Simulation summary

At the r²SCAN level, carborundum (SiC) in F-43m (shear plane (001), shear direction [100], remaining stresses zero) shows a bond distance r_Si–C (bond with the largest elongation, shear strain 17.5%) of 1.978 Å, a bond distance r_Si–C (bond with the largest elongation, shear strain 21%) of 1.999 Å, a bond distance r_Si–C (bond with the largest elongation, shear strain 24.5%) of 2.019 Å, a bond distance r_Si–C (bond with the largest elongation, shear strain 28%) of 2.039 Å, a bond distance r_Si–C (bond with the largest elongation, shear strain 31.5%) of 2.061 Å and a bond distance r_Si–C (bond with the largest elongation, shear strain 35%) of 2.082 Å.